First-principles data

Formula	System	Functional	Remark	Initial-state In 1s core-level binding energy shift relative to the In average in the defect-free film [eV]	ΔE_B(In 1s, initial state) with respect to the same site in the defect-free cell [eV]
amorphous form of InGaZnO4	In atom (with a share of the trapped electrons; neighbours O at 2.11, 2.11, 2.13 and 2.28 Å; nearest metal In at 3.11 Å; 2.1 Å from the defect) at an O vacancy (charge 0; the missing O was bonded to 2 In, 1 Ga and 1 Zn; nearest metals In at 1.9 Å, Zn at 2.0 Å, Ga at 2.0 Å, In at 2.1 Å and Zn at 3.3 Å)	r2SCAN meta-GGA	not checked against measurements; a learned potential made the glass; with the core hole its sign may differ	0.38	0.03